Computed values

| Compound | Symmetry | Case | Theory | Remark | Result |
|---|---|---|---|---|---|
| Br2ClIn2Rb | #139 | using the KIn2ClBr2 cell parameters | evGW@r²SCAN | - | calculated electronic band gap 2.95 eV |
| ordered Mg0.6Zn0.4Se | #119 | +3% [110] uniaxial strain, lateral dimensions fixed | DFT-r2SCAN | - | energy difference ΔE with respect to the unstrained lattice 4.916 meV/atom; longitudinal stress in uniaxial tension (+) or compression (−) 2.096 GPa |
| InIr2Ta | #225 | - | OFR2 | - | N(E) within ~0.2 eV of EF 1.192 states/eV per atom; average Fermi velocity 2.579 10⁵ m/s |
| CdK2O4Si | #82 | - | DFT-r2SCAN | - | mh* (harmonic average over directions) 4.404 m_0 |
| Al4As3InSb2 | #44 | - | DFT-HSE06 | doubtful: it includes the strain energy of another functional's geometry | formation energy from the elements -0.42 eV/atom |
| AuInS2 | R-3m | - | DFT-HSE06 | - | calculated electronic band gap 1.87 eV |
| Ta3Mn3Ir3Al2Tl | Imm2 | -2.25% biaxial strain in the (001) plane | DFT-r2SCAN | - | lowest Γ-point phonon frequency excluding acoustic modes (imaginary reported as negative) 104.0 cm-1 |
| CaCoO8S2 | #12 | - | DFT-PBEsol | - | average volume per atom 12.2 Å³ per atom |
| Mo4TaW3 | #47 | - | DFT-r2SCAN | without LO-TO splitting | highest phonon wavenumber at q = 0 (without LO–TO splitting) 270 cm-1 |
| Ba2CuO2Se | #123 | - | SevenNet-0 (machine-learned potential) | - | average volume per atom 21.0 Å³ per atom |
| FeMn2Sn3 | #65 | - | DFT-r2SCAN | - | N(E) within ~0.2 eV of EF 0.582 states/eV per atom; spin polarization near the Fermi level -8.25 %; max. atomic spin moment ms 3.452 μB |
| NaBaCaAgBr6 | R3 | - | DFT-HSE06 | - | calculated electronic band gap 4.47 eV |